DFT results

Within DFT-PBEsol, TaAs (space group F$\bar{4}$3m, cubic) is found to have a density of states N(E) averaged over approximately E$_F$ ± 0.2 eV of 1.121 states/eV per atom, an avg. Fermi velocity v$_F$ of 2.897 10⁵ m/s and a structural energy difference relative to the I41md form of 1184 meV per atom.

TiCoGa5 (space group P4/mmm) (at 6 GPa) was studied in DFT-PBEsol, where its density of states N(E) averaged over approximately E$_F$ ± 0.2 eV equals 0.396 states/eV per atom.

Within SCAN, Ru$_2$RhNiAl$_4$ (space group R$\bar{3}$m, rhombohedral) (-3% strain along [0001], no Poisson relaxation) is found to have a density of states N(E) averaged over approximately E$_F$ ± 0.2 eV of 0.171 states/eV per atom.

MnFe$_3$ (space group P$\bar{6}$m2, hexagonal) was studied in DFT-PBE, where its density of states N(E) averaged over approximately E$_F$ ± 0.2 eV equals 1.202 states/eV per atom and its avg. Fermi velocity v$_F$ equals 3.203 10⁵ m/s.

Within PBE+rVV10L, V$_3$Te$_4$ (space group C2/m, monoclinic) (in the unit cell of V$_3$Se$_4$) is found to have a density of states N(E) averaged over approximately E$_F$ ± 0.2 eV of 0.722 states/eV per atom.

Ba2NaOsO6 (space group Fm-3m) was studied in DFT-PBEsol, where its density of states N(E) averaged over approximately E$_F$ ± 0.2 eV equals 0.479 states/eV per atom and its largest single-site spin moment (m$_{max}$) equals 0.000 Bohr magnetons.

Within SCAN, Fe$_3$CoB$_4$ (space group Imm2, orthorhombic) (+1% strain along [100], no Poisson relaxation) is found to have a density of states N(E) averaged over approximately E$_F$ ± 0.2 eV of 0.385 states/eV per atom, a spin polarization P close to the Fermi level of -41.31 %, a largest single-site spin moment (m$_{max}$) of 2.020 Bohr magnetons, an E$_{strain}$ of 1.270 meV per atom and a σ (uniaxial, tension positive) of 4.653 GPa.

Within DFT-PBEsol, SnSi$_2$ (space group P$\bar{3}$m1, trigonal) is found to have a density of states N(E) averaged over approximately E$_F$ ± 0.2 eV of 0.314 states/eV per atom.